DFT results

Task: estimate the DFT (r2SCAN) result for the (011) facet of Mg5WC4 (magnesium tungsten carbide) [Pmmn, No. 59].
Answer: ionization potential (IP) 3.74 eV